r2SCAN+rVV10 and HSE06 run on C12H6MnN2O4 (C2/c) finished: vibrational frequency with the highest IR intensity = 1576 1/cm, absolute infrared intensity of the most intense band = 1543 km/mol, summed IR intensity ΣI_IR = 6049 km/mol, highest polar longitudinal optical phonon frequency = 3209 1/cm
DFT-r2SCAN run on pyrite-type RuS₂ (Pa3̄), 300 K finished: phonon frequency below which 50% of the heat is carried for a grain size of 100 nm = 134 1/cm, phonon frequency below which 90% of the heat is carried for a grain size of 100 nm = 301 1/cm
r2SCAN+U and HSE06 run on BiMn2O5 (Pbam) finished: static dielectric constant κ = 26
r2SCAN+rVV10 run on 3R-Lu₂CCl₂ finished: 298 K rms displacement ⟨u_c²⟩^(1/2) of lutetium atoms = 0.075 Å, u_rms,⊥c(Lu, 298 K) = 0.067 Å, 298 K rms displacement ⟨u_c²⟩^(1/2) of carbon atoms = 0.081 Å, u_rms,⊥c(C, 298 K) = 0.074 Å, 298 K rms displacement ⟨u_c²⟩^(1/2) of chlorine atoms = 0.085 Å, u_rms,⊥c(Cl, 298 K) = 0.091 Å
DFT-r2SCAN run on powellite (CaMoO₄) finished: average on-site force constant of Ca = 105 N/m, average on-site force constant of Mo = 911 N/m, average on-site force constant of O = 252 N/m
DFT-HSE06 run on BaO₂ (Pnma) finished: electronic contribution to the dielectric constant = 3.31, refractive index n = 1.82, birefringence = 0.057, reflectivity below the band gap = 0.084, electronic dipole polarizability = 5.19 Å³ per formula unit; vs observed: BaO2 (I4/mmm): refractive index = 1.85 (at 589 nm, greatest principal value)
r2SCAN and r2SCAN+rVV10 run on CdTe (P6₄22) finished: maximum Pockels coefficient r_max = 1.46 pm/V, maximum n³r = 47.8 pm/V, largest electro-optic n³r normalised to the permittivity along the field = 2.66 pm/V
r2SCAN+rVV10 and r2SCAN run on Cs₂CeCl₆ (P3̄m1) finished: frequency of the most intense Raman mode = 291 1/cm, percentage share of the strongest Raman line in the spectrum's area = 42, Raman efficiency of the strongest peak = 580 ×10⁻⁹ per cm per sr, combined scattering efficiency of all Raman-active modes = 1400 ×10⁻⁹ per cm per sr, ⟨ε_∞⟩ = 3.14